First-principles data

transition-state theory on rev-vdW-DF2//r²SCAN+rVV10 predicts that the reaction MoO2Cl2 → MoO2Cl* + Cl* at a full inhibitor layer of benzenethiol (bound by PhSH → C6H5S* + ½ H2; 2.0 per nm²), less one molecule per cell, on bare Mo(110) surface (1.54 nm² periodic slab, gas held at 10 Pa) (remark: not checked against measurements; an upper limit; with estimated vibrations) has a log10 of the fraction of impinging molecules that react at 400 °C of 0.0.

transition-state theory on r²SCAN+rVV10 gives the reaction Mo(CO)6 → Mo(CO)5* + CO* at a full inhibitor layer of (dimethylamino)dimethyl(octyl)silane (bound by SiMe2(nOct)(NMe2) → SiC11H26N* + CH3*; 1.3 per nm²), less one molecule per cell, on bare W(110) surface (1.48 nm² periodic slab, gas held at 10 Pa) (remark: not checked against measurements; an upper limit; with estimated vibrations) a log10 of the fraction of impinging molecules that react at 250 °C of 0.0.

transition-state theory on optB88-vdW//r²SCAN+rVV10 gives the reaction Ru(acac)2* + H2 → RuH(acac)* + Hacac on amorphous Ta2O5 with 4.7 OH per nm², carrying the product of O-H* + Ru(acac)3 → O-Ru(acac)2* + Hacac (1.27 nm² periodic slab, gas held at 10 Pa) (remark: not checked against measurements; a higher saddle may lie on the way; a structure isn't fully relaxed; an unconfirmed saddle; from a constrained structure, not a true saddle; one patch of a glass that a learned potential made; the slab has a lower form) a log10 of the fraction of impinging molecules that react at 250 °C of -11.2.

transition-state theory on optB88-vdW//r²SCAN+rVV10 gives the reaction C4H9O3P* + H* + H2O → BuPO3H2 + OH* at a full inhibitor layer of butylphosphonic acid (bound by BuPO3H2 → PC4H10O3* + H*; 2.8 per nm²) on (0001) surface of wurtzite CoO bearing 5.7 bridging OH groups per square nanometre, representing cobalt native oxide (1.40 nm² periodic slab, gas held at 10 Pa) (remark: r2SCAN+rVV10 missed its lab check on layers' densities and losses; a higher saddle may lie on the way; an unconfirmed saddle; this method nearly closes the oxide's gap; with estimated vibrations) a log10 of the fraction of impinging molecules that react at 250 °C of -12.3.

transition-state theory on HSE06-D3(BJ)//r²SCAN+rVV10 gives the reaction O-H* + Hf(NMe2)4 → O-Hf(NMe2)3* + HNMe2 (Hf(NMe2)4 = tetrakis(dimethylamido)hafnium) at a full inhibitor layer of 1,2-ethanedithiol (bound by ethanedithiol + OH* → C2H5S2* + H2O; 3.3 per nm²), less one molecule per cell, on amorphous HfO2 with 6.7 OH per nm² (1.19 nm² cell, gas at 10 Pa) (remark: not checked against measurements; from a constrained structure, not a true saddle; one patch of a glass that a learned potential made; with estimated vibrations) a log10 of the fraction of impinging molecules that react at 250 °C of 0.0.

transition-state theory on rev-vdW-DF2//r²SCAN+rVV10 gives the reaction [C6H5FN]* + MoCl5 → Cl* + [C6H5FN]MoCl4 at a full inhibitor layer of FC6H4NH2 (bound by FC6H4NH2 + OH* → C6H5NF* + H2O; 3.6 per nm²) on amorphous Al₂O₃ film surface with an areal OH density of 7.2/nm² (1.11 nm² periodic slab, gas held at 10 Pa) (remark: not checked against measurements; from a constrained structure, not a true saddle; one patch of a glass that a learned potential made; the constraint may raise the top; the slab has a lower form; with estimated vibrations) a log10 of the fraction of impinging molecules that react at 400 °C of -13.2.

transition-state theory on r²SCAN+rVV10 gives the reaction [C2H3O2]* + Ru(PhEt)(Et-chd) → [C2H3O2]Ru(PhEt)* + Et-chd (Ru(PhEt)(Et-chd) = (1-ethyl-1,4-cyclohexadiene)(ethylbenzene)ruthenium) at a full inhibitor layer of acetic acid (bound by AcOH → C2H3O2* + ½ H2; 7.6 per nm²), less one molecule per cell, on bare Ru(0001) surface (1.57 nm² periodic slab, gas held at 10 Pa) (remark: not checked against measurements; from a constrained structure, not a true saddle; with estimated vibrations) a log10 of the fraction of impinging molecules that react at 250 °C of -20.9.

transition-state theory on rev-vdW-DF2//r²SCAN+rVV10 gives the reaction O-H* + MoCl5 → O-MoCl4* + HCl at a full inhibitor layer of aniline (bound by aniline + OH* → C6H6N* + H2O; 3.3 per nm²), less one molecule per cell, on hydroxylated hexagonal La2O3(0001), with 10.0 OH per nm² (1.20 nm² cell, gas at 10 Pa) (remark: not checked against measurements; from a constrained structure, not a true saddle; the slab has a lower form; the surface has many forms, and lower ones may exist; the true top may be higher; with estimated vibrations) a log10 of the fraction of impinging molecules that react at 400 °C of 0.0.

transition-state theory on optB88-vdW//r²SCAN+rVV10 gives the reaction Mo(PhEt)2 → Mo(PhEt)* + PhEt (Mo(PhEt)2 = bis(ethylbenzene)molybdenum) on fully H-covered 4H-SiC(0001) with one adatom on each top Si site (0.98 nm² periodic slab, gas held at 10 Pa) (remark: r2SCAN+rVV10 missed its lab check on sticking probabilities; a lower path may exist; a structure isn't fully relaxed; on the hexagonally stacked one of this polytype's two terraces) a log10 of the fraction of impinging molecules that react at 250 °C of -16.5.

transition-state theory on optB88-vdW//r²SCAN+rVV10 gives the reaction MoCl5 → MoCl4* + Cl* at a full inhibitor layer of butylphosphonic acid (bound by BuPO3H2 → PC4H10O3* + ½ H2; 5.4 per nm²) on bare Co(0001) surface (1.47 nm² periodic slab, gas held at 10 Pa) (remark: not checked against measurements; a surface atom is drawn up, over an unknown barrier; an upper limit; from a constrained structure, not a true saddle; the true top may be higher; with estimated vibrations) a log10 of the fraction of impinging molecules that react at 400 °C of -31.1.

transition-state theory on r²SCAN+rVV10 predicts that the reaction O-H* + Ni(dmap)2 → O-Ni(dmap)* + Hdmap (Ni(dmap)2 = bis(1-dimethylamino-2-propoxo)nickel) at a full inhibitor layer of (dimethylamino)trimethylsilane (bound by SiMe3(NMe2) + H* → SiC3H9* + C2H7N; 2.8 per nm²), less one molecule per cell, on amorphous SiO₂ film surface with an areal OH density of 4.1/nm² (1.45 nm² periodic slab, gas held at 10 Pa) (remark: not checked against measurements; no saddle was found; one patch of a glass that a learned potential made; the products lie above the transition state; the slab has a lower form; with estimated vibrations) has a log10 of the fraction of impinging molecules that react at 250 °C of -5.5.

transition-state theory on r²SCAN+rVV10 gives the reaction Ru(tmm)(CO)3 → Ru(tmm)(CO)2* + CO* (Ru(tmm)(CO)3 = tricarbonyl(trimethylenemethane)ruthenium) at a full inhibitor layer of p-toluidine (bound by toluidine → C7H8N* + ½ H2; 5.6 per nm²), less one molecule per cell, on bare TiN(100) (1.78 nm² cell, gas at 10 Pa) (remark: not checked against measurements; from a constrained structure, not a true saddle; with estimated vibrations) a log10 of the fraction of impinging molecules that react at 250 °C of -46.8.

transition-state theory on optB88-vdW//r²SCAN+rVV10 predicts that the reaction C4H7O* + H2 → butanal + H* at a full inhibitor layer of butanal (bound by butanal → C4H7O* + ½ H2; 5.4 per nm²) on bare Pt(111) surface (1.67 nm² periodic slab, gas held at 10 Pa) (remark: r2SCAN+rVV10 missed its lab check on layers' densities and losses; a barrierless path may exist; a higher saddle may lie on the way; an unconfirmed saddle) has a log10 of the fraction of impinging molecules that react at 250 °C of -9.4.

transition-state theory on ωB97M-V//r²SCAN+rVV10 predicts that the reaction N-H* + SiHCl3 → N-SiHCl2* + HCl on amorphous Si₃N₄, surface groups: 4.3 NH₂/nm² + 4.3 NH/nm² (1.16 nm² periodic slab, gas held at 10 Pa) (remark: r2SCAN+rVV10 missed its lab check on sticking probabilities; a lower path may exist; an adduct forms first, over the path's highest saddle; its edge-sharing tetrahedra may be unusually reactive; one patch of a glass that a learned potential made; the slab has a lower form) has a log10 of the fraction of impinging molecules that react at 250 °C of -3.3.

transition-state theory on HSE06-D3(BJ)//r²SCAN+rVV10 gives the reaction Ru(dmbd)(CO)2* + H2 → Ru(dmbd)(CO)2(H2) (which leaves the surface) on amorphous MoO3 with 4.1 OH per nm² (a model of molybdenum's native oxide), carrying the product of Ru(dmbd)(CO)3 → Ru(dmbd)(CO)2* + CO (1.46 nm² periodic slab, gas held at 10 Pa) (remark: not checked against measurements; a lower path may exist; a spin crossing wasn't calculated; no saddle was found; one patch of a glass that a learned potential made; the precursor's own reaction is doubtful) a log10 of the fraction of impinging molecules that react at 250 °C of -8.2.

transition-state theory on optB88-vdW//r²SCAN+rVV10 predicts that the reaction N-H* + MoO2Cl2 → N-MoO2Cl* + HCl on θ-TaN(0001), with a full layer of NH in the places of the next N (0.89 nm² cell, gas at 10 Pa) (remark: r2SCAN+rVV10 missed its lab check on sticking probabilities; its electronic state is in doubt; with estimated vibrations) has a log10 of the fraction of impinging molecules that react at 250 °C of -6.7.

transition-state theory on optB88-vdW//r²SCAN+rVV10 predicts that the reaction RuO4 → RuO3* + O* (opening one of the surface's Si-Si bonds, with one of its O inserted into a bond of the surface) on Cl/Si(100)-(2×1) at one Cl per dimer atom (1.18 nm² periodic slab, gas held at 10 Pa) (remark: r2SCAN+rVV10 missed its lab check on sticking probabilities; a higher saddle may lie on the way; a lower, reacted state exists; a structure isn't fully relaxed) has a log10 of the fraction of impinging molecules that react at 250 °C of 0.0.

transition-state theory on optB88-vdW//r²SCAN+rVV10 gives the reaction [C2F3O2]* + Ru(tmm)(CO)3 → [C2F3O2]Ru(tmm)(CO)2* + CO (Ru(tmm)(CO)3 = tricarbonyl(trimethylenemethane)ruthenium) at a full inhibitor layer of CF3COOH (bound by CF3COOH → C2O2F3* + ½ H2; 6.1 per nm²), less one molecule per cell, on bare Cu(111) surface (1.48 nm² periodic slab, gas held at 10 Pa) (remark: not checked against measurements; a higher saddle may lie on the way; no saddle was found; the products lie above the transition state; with estimated vibrations) a log10 of the fraction of impinging molecules that react at 250 °C of -20.3.

transition-state theory on r²SCAN+rVV10 gives the reaction Mo(CO)6 → MoC4O4* + CO* + CO* on bare W-terminated (0001) surface of WC (0.88 nm² periodic slab, gas held at 10 Pa) (remark: this method missed its lab check on sticking probabilities; a higher saddle may lie on the way; an upper limit; no saddle was found) a log10 of the fraction of impinging molecules that react at 250 °C of 0.0.

transition-state theory on r²SCAN+rVV10 gives the reaction [C4H9S]* + MoCl5 → Cl* + [C4H9S]MoCl4 at a full inhibitor layer of butanethiol (bound by BuSH → C4H9S* + H*; 4.4 per nm²) on bare NiSi(010) slab cut from the Pnma cell with b as its shortest edge (1.13 nm² periodic slab, gas held at 10 Pa) (remark: not checked against measurements; each molecule is taken to wait as the bound ion; from a constrained structure, not a true saddle; the products lie above the transition state; the slab has a lower form; with estimated vibrations) a log10 of the fraction of impinging molecules that react at 400 °C of -2.9.

transition-state theory on rev-vdW-DF2//r²SCAN+rVV10 predicts that the reaction [C6H6N]* + MoCl5 → Cl* + [C6H6N]MoCl4 at a full inhibitor layer of aniline (bound by aniline + OH* → C6H6N* + H2O; 4.9 per nm²), less one molecule per cell, on hydroxylated wz-ZnO(0001) slab with a bridging OH surface density of 5.6 nm⁻² (1.44 nm² periodic slab, gas held at 10 Pa) (remark: not checked against measurements; from a constrained structure, not a true saddle; the polar slab has an unscreened field; the reference layer relaxed to a lower form; with estimated vibrations) has a log10 of the fraction of impinging molecules that react at 400 °C of -12.8.